BEEF-vdW on rescaled rev-vdW-DF2 geometries gives interstitial H in the subsurface of Al-terminated NiAl(100) (1.5 H/nm², most stable site at depth ≤ 2.15 Å) (remark: the same calculation in rev-vdW-DF2 missed its lab check on pure metals) an energy referenced to hydrogen adsorbed on the surface of 1.47 eV.
BEEF-vdW on rescaled rev-vdW-DF2 geometries predicts that interstitial H in the subsurface of Si-terminated PtSi(011) (b < a < c, H adlayer at 10.1 nm⁻² (8/cell), most weakly held adatom, most stable subsurface site (≤ 2.37 Å), coadsorbed atoms left on the surface) (remark: the same calculation in rev-vdW-DF2 missed its lab check on pure metals; reference state: metastable, as a structure with two adatoms bonded lies lower) has an energy referenced to hydrogen adsorbed on the surface of 1.06 eV.